hexagonal HfCu2 [No. 191], Au_Cu, on 1 of 24 sublattice sites
functional: HSE06
remark: doubtful: it includes the strain energy of another functional's geometry
substitutional energy: -0.66 eV

TiPtCu2 [P21/m]
functional: r2SCAN
average nearest-neighbor distance around Cu (CN = 12): 2.676 Å